Simulation summary

When Ag6Al5Ti [Cmmm] is calculated with SOGGA, the density of states within about 0.4 eV of the Fermi level is 0.458 states/eV per atom.